Calculated properties

Calculations on BaMg2AgAu [I4mm, tetragonal] with DFT (r2SCAN) yield an electronic density of states N(EF) with SO coupling of 0.47 per eV per atom. With DFT (r2SCAN), we obtain for Zr3Ir6Si5 [Pmmn, orthorhombic] an electronic density of states N(EF) with SO coupling of 0.43 per eV per atom and an atomization energy per atom with SOC of 6.59 eV atom⁻¹. Calculations on TaNb14V [P4/mmm, tetragonal] with DFT (r2SCAN) yield an electronic density of states N(EF) with SO coupling of 1.19 per eV per atom and an atomization energy per atom with SOC of 6.31 eV atom⁻¹. With DFT (r2SCAN), we obtain for Hf2Mn7 [C2, monoclinic] an electronic density of states N(EF) with SO coupling of 0.79 per eV per atom and an atomization energy per atom with SOC of 3.91 eV atom⁻¹. With DFT (r2SCAN), we obtain for La3PtSi3 [Imm2] an electronic density of states N(EF) with SO coupling of 0.58 per eV per atom and an atomization energy per atom with SOC of 5.35 eV atom⁻¹. Calculations on La3AuN [Cmcm, orthorhombic] with r2SCAN+rVV10 yield an electronic density of states N(EF) with SO coupling of 0.74 per eV per atom. With DFT (r2SCAN), we obtain for Y2IrPtGa4 [Amm2, orthorhombic] an electronic density of states N(EF) with SO coupling of 0.49 per eV per atom. With DFT (r2SCAN), we obtain for Ca2Pd3Sn2 [R3m] an electronic density of states N(EF) with SO coupling of 0.58 per eV per atom. With r2SCAN+rVV10, we obtain for BaAg2U2S7 [I4/mmm] an electronic density of states N(EF) with SO coupling of 0.20 per eV per atom. With DFT (r2SCAN), we obtain for CaScPt2Zn2 [P-3m1, trigonal] an electronic density of states N(EF) with SO coupling of 0.65 per eV per atom and an atomization energy per atom with SOC of 4.06 eV atom⁻¹. Calculations on Mg8Ir2Bi3 [Cmmm, orthorhombic] with DFT (r2SCAN) yield an electronic density of states N(EF) with SO coupling of 0.41 per eV per atom. With DFT (r2SCAN), we obtain for V2Co2Ir2ZnAl [P-4m2, tetragonal] an electronic density of states N(EF) with SO coupling of 0.68 per eV per atom and an atomization energy per atom with SOC of 5.04 eV atom⁻¹. With DFT (r2SCAN), we obtain for VRhIr2 [Cmcm] an electronic density of states N(EF) with SO coupling of 0.42 per eV per atom and an atomization energy per atom with SOC of 6.18 eV atom⁻¹. Calculations on AuInSn [F-43m, cubic] with DFT (r2SCAN) yield an electronic density of states N(EF) with SO coupling of 0.32 per eV per atom. With DFT (r2SCAN), we obtain for La5AuZn4 [P4/mmm, tetragonal] an electronic density of states N(EF) with SO coupling of 0.88 per eV per atom. Calculations on WCr3 [Fm-3m, cubic] with DFT (r2SCAN) yield an electronic density of states N(EF) with SO coupling of 0.17 per eV per atom and an atomization energy per atom with SOC of 4.38 eV atom⁻¹. Calculations on MgZrIrCu [F-43m, cubic] with DFT (r2SCAN) yield an electronic density of states N(EF) with SO coupling of 0.58 per eV per atom and an atomization energy per atom with SOC of 4.89 eV atom⁻¹. With DFT (r2SCAN), we obtain for YAu3Ga3 [P21/m, monoclinic] an electronic density of states N(EF) with SO coupling of 0.37 per eV per atom. With DFT (r2SCAN), we obtain for Pt3AlB [R-3c] an electronic density of states N(EF) with SO coupling of 0.15 per eV per atom and an atomization energy per atom with SOC of 5.63 eV atom⁻¹. Calculations on Ni3VTe2Se2 [Cmm2, orthorhombic] with DFT (r2SCAN) yield an electronic density of states N(EF) with SO coupling of 0.53 per eV per atom. With DFT (r2SCAN), we obtain for TaMn2FeC [P4/mmm, tetragonal] an electronic density of states N(EF) with SO coupling of 0.34 per eV per atom and an atomization energy per atom with SOC of 5.23 eV atom⁻¹. With DFT (r2SCAN), we obtain for LiRhPtSi [F-43m, cubic] an electronic density of states N(EF) with SO coupling of 0.31 per eV per atom and an atomization energy per atom with SOC of 5.00 eV atom⁻¹. With DFT (r2SCAN), we obtain for RhPt3In2 [Pmc21, orthorhombic] an electronic density of states N(EF) with SO coupling of 0.58 per eV per atom. With DFT (r2SCAN), we obtain for CePdSn [P-62m, hexagonal] an electronic density of states N(EF) with SO coupling of 0.39 per eV per atom.